[DFT-r2SCAN] Y2TaNi9 [P4/mmm]: absorption of a small sphere in water (400 to 700 nm) = 8.8 μm²/μm³, absorption of a small sphere in water (700 to 1350 nm) = 2.0 μm²/μm³
[DFT-r2SCAN] As2MnMo [Pmn2_1]: elastic constant (C11) = 189 GPa, elastic constant (C12) = 78.6 GPa, elastic constant (C13) = 65.7 GPa, elastic constant (C22) = 196 GPa, elastic constant (C23) = 90.7 GPa, elastic constant (C33) = 219 GPa